First-principles data

crystal; space group; functional; result
SrLaCuTe3; Cmcm; r²SCAN+rVV10 shifted to the HSE06 gap; "real part of the refractive index for E ∥ a at 589 nm 3.25; refractive index at 589 nm for light polarized along b 3.29; refractive index for 589 nm light polarised parallel to the c-axis 3.31"
Ti2Mo3Si4; P21/c; r²SCAN; g(EF) 0.66 per eV per atom
orthorhombic Ta7In; Cmmm, No. 65; r²SCAN; "color coordinate L* 79; CIELAB a* (+ red, − green) 1; CIE 1976 b* coordinate 4; C*ab 4"
orthorhombic Sb3O7; Imma, No. 74; r²SCAN; "Sb 5s orbital occupancy per atom 0.9; occupied Sb 5s band centre relative to EF -9.01 eV; Sb 5p orbital occupancy per atom 1.1; occupied Sb 5p band centre relative to EF -6.21 eV; O 2p orbital occupancy per atom 5.0; occupied O 2p band centre relative to EF -4.15 eV"
monoclinic CaGeS2; P21/m, No. 11; r²SCAN with spin–orbit coupling; "magnitude of the valence-band spin splitting 0.00 meV; valence-band spin-splitting constant 0.00 eV Å; CB spin splitting 0.00 meV; conduction-band spin-splitting constant α 0.00 eV Å"
rhombohedral Ta5Co8; R-3m, No. 166; r²SCAN; maximum local spin magnetic moment μ_spin within a sphere 1.78 Bohr magnetons
cubic LiAg3HfTe4; P-43m, No. 215; HSE; "computed minimum direct band gap 2.73 eV; computed band gap in the presence of spin-orbit coupling 2.19 eV; computed minimum direct band gap with spin-orbit coupling 2.61 eV"
tetragonal Cu4AuZn8; I4/mmm, No. 139; r²SCAN; "width of the photon-energy range with hyperbolic dispersion 0.00 eV; mean interband ε″ (800–2500 nm) 60"
RbLiZrSe3; P21/m; r²SCAN+rVV10; "Rb 4p orbital occupancy per atom 6.0; normalized first moment of the occupied Rb 4p projected density of states about the VBM -10.55 eV; Zr 4d orbital occupancy per atom 2.6; Se 4p orbital occupancy per atom 4.9; normalized first moment of the occupied Se 4p projected density of states about the VBM -1.86 eV"
ZrAgAuZn; F-43m; r²SCAN; "imaginary part of the interband dielectric function at 3 eV 7.7; imaginary part of the interband dielectric function at 5 eV 15"
orthorhombic NaNpO2(OH)2; P212121, No. 19; r²SCAN; "rigidity modulus 28.0 GPa; elastic modulus (E) 71.9 GPa; transverse contraction ratio 0.28; density ρ 6.03 g/cm³; K 54.8 GPa; elastic anisotropy index Aᵁ 1.4"
triclinic HgIn2Ga2Cl6; P-1, No. 2; r²SCAN+rVV10; "⟨q_Bader⟩(Hg) 0.02 e; ⟨q_Bader⟩(In) 0.81 e; ⟨q_Bader⟩(Ga) 1.14 e; ⟨q_Bader⟩(Cl) -0.66 e"
monoclinic Zr4Ta2Ge3C3; C2/c, No. 15; r²SCAN; "Ta-site Vzz 3.66 ×10²¹ V/m²; η of the EFG at Ta 0.33; absolute value of eQV_zz/h at the tantalum nucleus 281 MHz; highest nuclear quadrupole resonance frequency of tantalum 59.5 MHz"
cubic MgIrAgIn; F-43m, No. 216; r²SCAN; formation energy -0.23 eV atom⁻¹
CdTi(PO4)2; C2/m; r²SCAN; "density-of-states mass of conduction electrons 6.4 m₀; Nc at 300 K 4e+20 per cm³; CB1–CB2 separation 0.21 eV; effective mass (holes) 2.4 m₀; valence-band density-of-states effective mass 2.8 m₀; effective density of states in the valence band at 300 K 1.2e+20 per cm³"
orthorhombic Sm8CrTe13Cl; Cmc21, No. 36; r²SCAN+rVV10; "absolute value of eQV_zz/h at the chlorine nucleus 6.39 MHz; highest nuclear quadrupole resonance frequency of chlorine 3.51 MHz"
orthorhombic La4Cu3Au; Pmm2, No. 25; r²SCAN; "⟨q_Bader⟩(La) 1.24 e; ⟨q_Bader⟩(Cu) -1.12 e; ⟨q_Bader⟩(Au) -1.59 e"
monoclinic Zr2FeSb; P21/m, No. 11; r²SCAN; "Fe-site Vzz -2.67 ×10²¹ V/m²; η of the EFG at Fe 0.46; Sb-site Vzz 2.42 ×10²¹ V/m²; η of the EFG at Sb 0.83; absolute value of eQV_zz/h at the antimony nucleus 31.8 MHz; highest nuclear quadrupole resonance frequency of antimony 8.64 MHz"
monoclinic Sn3TeSeS; P21/m, No. 11; r²SCAN+rVV10; electron band mass 0.19 m₀
Sc6AuAl3; P21/m; r²SCAN; "worst-axis ρ0λ 64.1 ×10⁻¹⁶ Ω m²; charge-current spin polarization Pj -7 %"
tetragonal Ba2Ca4Bi3F2; I4/mmm, No. 139; r²SCAN+rVV10; "shortest Ca–F bond length 2.46 Å; shortest Ba–F bond length 3.15 Å; shortest Ca–Bi bond length 3.26 Å"
orthorhombic AlBS3; Cmc21, No. 36; r²SCAN+rVV10; "in-plane electron mass 0.34 m₀; density-of-states mass of conduction electrons 0.97 m₀; Nc at 300 K 2.4e+19 per cm³; CB1–CB2 separation 0.25 eV; effective mass (holes) 1.1 m₀; intralayer hole effective mass 0.77 m₀"
MgGaAs; C2; r²SCAN; "bulk-to-shear modulus ratio 1.86; P-wave velocity VP 4.73 km s⁻¹; S-wave velocity VS 2.65 km s⁻¹; average sound speed v_avg 2.95 km s⁻¹; θ_Debye 311 K; κL,min 0.70 W/(m K)"
Fr2TlFeO4; I-4; r²SCAN+U; "density-of-states mass of conduction electrons 0.54 m₀; Nc at 300 K 1e+19 per cm³; E(next same-spin CB) − E(lowest CB) 0.84 eV; effective mass (holes) 9.7 m₀; valence-band density-of-states effective mass 8.9 m₀; effective density of states in the valence band at 300 K 6.7e+20 per cm³"